First-principles data

r2SCAN run on Ti6RhCu (I4/mmm) (remark: metallic, and in good metals electrons carry most of the heat) finished: K/G = 2.33, compressional wave velocity = 6.02 km s⁻¹, speed of sound (transverse waves) = 3.15 km s⁻¹, average sound velocity = 3.52 km s⁻¹, T_Debye = 418 K, minimal lattice thermal conductivity (k_min) = 1.1 W m⁻¹ K⁻¹
r2SCAN+rVV10 run on C4H4MnN8O2 (P21/c, No. 14) finished: K/G = 3.28, compressional wave velocity = 4.15 km s⁻¹, speed of sound (transverse waves) = 1.93 km s⁻¹, average sound velocity = 2.18 km s⁻¹, T_Debye = 297 K, minimal lattice thermal conductivity (k_min) = 0.94 W m⁻¹ K⁻¹
r2SCAN+rVV10 run on Ca2ZnSb (Amm2, No. 38) (remark: metallic, and in good metals electrons carry most of the heat) finished: K/G = 1.38, compressional wave velocity = 4.62 km s⁻¹, speed of sound (transverse waves) = 2.81 km s⁻¹, average sound velocity = 3.10 km s⁻¹, T_Debye = 306 K, minimal lattice thermal conductivity (k_min) = 0.63 W m⁻¹ K⁻¹
r2SCAN run on TiSbS2 (R-3m, No. 166) (remark: metallic, and in good metals electrons carry most of the heat) finished: K/G = 2.77, compressional wave velocity = 4.86 km s⁻¹, speed of sound (transverse waves) = 2.40 km s⁻¹, average sound velocity = 2.69 km s⁻¹, T_Debye = 291 K, minimal lattice thermal conductivity (k_min) = 0.71 W m⁻¹ K⁻¹
r2SCAN run on Ag8ZnGa2 (C2/m, No. 12) (remark: metallic, and in good metals electrons carry most of the heat) finished: K/G = 4.00, compressional wave velocity = 3.72 km s⁻¹, speed of sound (transverse waves) = 1.61 km s⁻¹, average sound velocity = 1.82 km s⁻¹, T_Debye = 212 K, minimal lattice thermal conductivity (k_min) = 0.59 W m⁻¹ K⁻¹
r2SCAN+rVV10 run on BaBi2S4 (Cmcm, No. 63) finished: K/G = 2.40, compressional wave velocity = 3.97 km s⁻¹, speed of sound (transverse waves) = 2.06 km s⁻¹, average sound velocity = 2.30 km s⁻¹, T_Debye = 228 K, minimal lattice thermal conductivity (k_min) = 0.50 W m⁻¹ K⁻¹
r2SCAN run on Sc2ZnGa8 (P4/mmm, No. 123) (remark: metallic, and in good metals electrons carry most of the heat) finished: K/G = 3.50, compressional wave velocity = 4.15 km s⁻¹, speed of sound (transverse waves) = 1.89 km s⁻¹, average sound velocity = 2.13 km s⁻¹, T_Debye = 245 K, minimal lattice thermal conductivity (k_min) = 0.66 W m⁻¹ K⁻¹
r2SCAN run on CaMgIr4 (F-43m) (remark: metallic, and in good metals electrons carry most of the heat) finished: K/G = 2.95, compressional wave velocity = 4.56 km s⁻¹, speed of sound (transverse waves) = 2.20 km s⁻¹, average sound velocity = 2.48 km s⁻¹, T_Debye = 286 K, minimal lattice thermal conductivity (k_min) = 0.75 W m⁻¹ K⁻¹
r2SCAN run on BaPt4Si4 (I4/m, No. 87) (remark: metallic, and in good metals electrons carry most of the heat) finished: K/G = 2.70, compressional wave velocity = 4.40 km s⁻¹, speed of sound (transverse waves) = 2.19 km s⁻¹, average sound velocity = 2.46 km s⁻¹, T_Debye = 277 K, minimal lattice thermal conductivity (k_min) = 0.70 W m⁻¹ K⁻¹
r2SCAN+rVV10 run on BiGaTe (Pm, No. 6) finished: K/G = 1.93, compressional wave velocity = 2.41 km s⁻¹, speed of sound (transverse waves) = 1.34 km s⁻¹, average sound velocity = 1.49 km s⁻¹, T_Debye = 136 K, minimal lattice thermal conductivity (k_min) = 0.27 W m⁻¹ K⁻¹
r2SCAN run on Ca2Ag2In (P4/mbm, No. 127) (remark: metallic, and in good metals electrons carry most of the heat) finished: K/G = 2.73, compressional wave velocity = 3.52 km s⁻¹, speed of sound (transverse waves) = 1.75 km s⁻¹, average sound velocity = 1.96 km s⁻¹, T_Debye = 199 K, minimal lattice thermal conductivity (k_min) = 0.46 W m⁻¹ K⁻¹
r2SCAN+U run on K2CeAlSi4O12 (C2/c) finished: K/G = 1.59, compressional wave velocity = 5.46 km s⁻¹, speed of sound (transverse waves) = 3.19 km s⁻¹, average sound velocity = 3.54 km s⁻¹, T_Debye = 423 K, minimal lattice thermal conductivity (k_min) = 1.1 W m⁻¹ K⁻¹
r2SCAN run on Sc4MnAl3 (Pmmm, No. 47) (remark: metallic, and in good metals electrons carry most of the heat) finished: K/G = 1.70, compressional wave velocity = 6.35 km s⁻¹, speed of sound (transverse waves) = 3.64 km s⁻¹, average sound velocity = 4.05 km s⁻¹, T_Debye = 449 K, minimal lattice thermal conductivity (k_min) = 1.1 W m⁻¹ K⁻¹
r2SCAN run on SrCoIn4 (Pmma, No. 51) (remark: metallic, and in good metals electrons carry most of the heat) finished: K/G = 1.53, compressional wave velocity = 3.67 km s⁻¹, speed of sound (transverse waves) = 2.17 km s⁻¹, average sound velocity = 2.41 km s⁻¹, T_Debye = 250 K, minimal lattice thermal conductivity (k_min) = 0.54 W m⁻¹ K⁻¹
r2SCAN+rVV10 run on La2MgCoSb (P4/mmm, No. 123) (remark: metallic, and in good metals electrons carry most of the heat) finished: K/G = 1.62, compressional wave velocity = 4.21 km s⁻¹, speed of sound (transverse waves) = 2.45 km s⁻¹, average sound velocity = 2.72 km s⁻¹, T_Debye = 273 K, minimal lattice thermal conductivity (k_min) = 0.58 W m⁻¹ K⁻¹
r2SCAN run on Cr3PdN (P-4m2, No. 115) (remark: metallic, and in good metals electrons carry most of the heat) finished: K/G = 1.84, compressional wave velocity = 5.91 km s⁻¹, speed of sound (transverse waves) = 3.32 km s⁻¹, average sound velocity = 3.69 km s⁻¹, T_Debye = 473 K, minimal lattice thermal conductivity (k_min) = 1.3 W m⁻¹ K⁻¹
r2SCAN+rVV10 run on PtGeTe4 (C2/m, No. 12) (remark: metallic, and in good metals electrons carry most of the heat) finished: K/G = 2.39, compressional wave velocity = 3.22 km s⁻¹, speed of sound (transverse waves) = 1.67 km s⁻¹, average sound velocity = 1.87 km s⁻¹, T_Debye = 187 K, minimal lattice thermal conductivity (k_min) = 0.41 W m⁻¹ K⁻¹
r2SCAN+U run on FeSb4O12 (P1, No. 1) finished: K/G = 1.54, compressional wave velocity = 6.11 km s⁻¹, speed of sound (transverse waves) = 3.61 km s⁻¹, average sound velocity = 3.99 km s⁻¹, T_Debye = 518 K, minimal lattice thermal conductivity (k_min) = 1.4 W m⁻¹ K⁻¹
r2SCAN run on CaHf4S8 (R-3m) (remark: metallic, and in good metals electrons carry most of the heat) finished: K/G = 1.40, compressional wave velocity = 4.09 km s⁻¹, speed of sound (transverse waves) = 2.47 km s⁻¹, average sound velocity = 2.73 km s⁻¹, T_Debye = 286 K, minimal lattice thermal conductivity (k_min) = 0.62 W m⁻¹ K⁻¹
r2SCAN run on Y6BS5 (C2/m, No. 12) (remark: metallic, and in good metals electrons carry most of the heat) finished: K/G = 1.50, compressional wave velocity = 6.13 km s⁻¹, speed of sound (transverse waves) = 3.64 km s⁻¹, average sound velocity = 4.03 km s⁻¹, T_Debye = 435 K, minimal lattice thermal conductivity (k_min) = 0.98 W m⁻¹ K⁻¹
r2SCAN run on VPt2Al4 (R-3m) (remark: metallic, and in good metals electrons carry most of the heat) finished: K/G = 1.84, compressional wave velocity = 5.71 km s⁻¹, speed of sound (transverse waves) = 3.20 km s⁻¹, average sound velocity = 3.56 km s⁻¹, T_Debye = 426 K, minimal lattice thermal conductivity (k_min) = 1.1 W m⁻¹ K⁻¹
r2SCAN run on MnCo3As4 (P2/m, No. 10) (remark: metallic, and in good metals electrons carry most of the heat) finished: K/G = 1.77, compressional wave velocity = 5.09 km s⁻¹, speed of sound (transverse waves) = 2.89 km s⁻¹, average sound velocity = 3.21 km s⁻¹, T_Debye = 391 K, minimal lattice thermal conductivity (k_min) = 1.0 W m⁻¹ K⁻¹
r2SCAN run on copper selenate (C2221, No. 20) finished: K/G = 1.21, compressional wave velocity = 3.72 km s⁻¹, speed of sound (transverse waves) = 2.33 km s⁻¹, average sound velocity = 2.57 km s⁻¹, T_Debye = 318 K, minimal lattice thermal conductivity (k_min) = 0.80 W m⁻¹ K⁻¹
r2SCAN run on BaTe3O7 (P21/c, No. 14) finished: K/G = 1.91, compressional wave velocity = 3.34 km s⁻¹, speed of sound (transverse waves) = 1.86 km s⁻¹, average sound velocity = 2.07 km s⁻¹, T_Debye = 241 K, minimal lattice thermal conductivity (k_min) = 0.60 W m⁻¹ K⁻¹